Computed values

(211) Ni₅Fe₄ surface (P4/mmm); r2SCAN meta-GGA; surface energy γ 2.5 J m-2
(201) AgHf₂ surface (I4/mcm); r2SCAN+rVV10; WF 3.9 eV
GaAlSb2 (P-4m2), (100) surface; r2SCAN+rVV10; semilocal IP 4.83 eV; electron affinity (semilocal DFT) 4.01 eV
WC-type RuB; r2SCAN meta-GGA; ΔH_f -0.4 eV/atom
AlCo₄Fe (P3m1); r2SCAN+rVV10; max. atomic moment 2.98 Bohr magnetons; saturation magnetic polarisation J_s 1.66 T; absolute value of the spin polarization at E_F 57 %; energy of the lowest non-ferromagnetic order relative to the ferromagnetic state 98 meV per magnetic atom
Re₃RbAs₂ (C2/m); GGA-PBEsol; E_surf for the lowest-energy termination of the most easily formed face 0.20 J m-2; work function of the most stable termination of the lowest-energy surface 1.37 eV
Mn3Al2Ge (Cmmm); r2SCAN meta-GGA; bulk modulus B 104 GPa
TlSbSeS (P1̄); an optimally tuned hybrid (PBE-based); tuned short-range Fock exchange fraction α 23.5 %; WF spread Ω for the orbital used to tune the hybrid 3.37 Å²
SnY₂I₂ (R3̄m); r2SCAN+rVV10; V/N 35 Å3/atom
Ho₂SiI₂ (R3̄m); r2SCAN+D4; ΔH_f -1.3 eV/atom
(010) ordered Ba₀.₅Ca₀.₅TiO₃ surface (Amm2); the study of adsorption in HSE06 (starting from r2SCAN's structures); E_ads(H) from HSE06 0.55 eV
CsBiCl4 (Cmc21); r2SCAN+rVV10; magnetic moment 0.0 μ_B/atom